compound, symmetry, case, functional, remark, result
copper dialuminide, I4/mcm, "fluorine atoms inserted at random interstitial positions, 11.9 defects per 100 lattice sites", DFT (PBEsol), "a cell changed shape, which a film might not allow", shortest distance from F to the nearest F 4.27 Å; shortest distance from F to the nearest Cu 3.18 Å; shortest distance from F to the nearest Al 1.78 Å; shortest distance from Cu to the nearest Cu 2.48 Å; shortest distance from Cu to the nearest Al 2.46 Å; shortest distance from Al to the nearest Al 2.63 Å
inward diffusion of O at the Si-terminated C49-TiSi2(021) surface, -, "axes a < c < b, the most weakly bound atom of an adsorbed layer of 9.8 O atoms/nm² (8 per cell), with the others left on the surface, from its most stable site on the surface to that up to 2.37 Å deep", RPBE on rescaled rev-vdW-DF2 geometries, "not checked against measurements; the real surface would probably be partly covered by its own adatoms; the layer reconstructs the surface, and other reconstructions may be lower; the highest saddle may be that of a move along the surface; not the effective barrier, as the route passes a lower minimum that would trap the atom", energy of the saddle point relative to the starting site (without zero-point energy) 1.11 eV
oxygen interstitial in a-Ga2O3, -, "site hosting a peroxo group at defect charge 0, each O bound to two Ga (1.95, 1.97 Å for one and 1.91, 2.03 Å for the other), Fermi level at the bottom of the conduction band, with respect to 1/2 O2", hybrid DFT (HSE06), "a learned potential made the glass; not checked against measurements, and a related check on crystals missed; one site in one model; includes a lasting rearrangement of the glass", formation energy (charge -2) -2.35 eV
a-Al2O3 (7.2 OH/nm²), -, "surface O atom (bonded to 2 Al; accepting an H bond from N; 1.0 Å below the adsorbate-free surface's top heavy atom) beside reacted Ta(NtBu)(NEt2)3 (turned into C16H41N4Ta (with H2 from the slab, on O)), adsorbate coverage of 0.45 per nm²", r2SCAN+rVV10, "one small patch, and a learned potential made the glass; the surface is metastable, as it has a lower form; other products may be lower", bond length O-Al 1.76 Å; hydrogen-bond length from H to its acceptor (accepted from N) 1.62 Å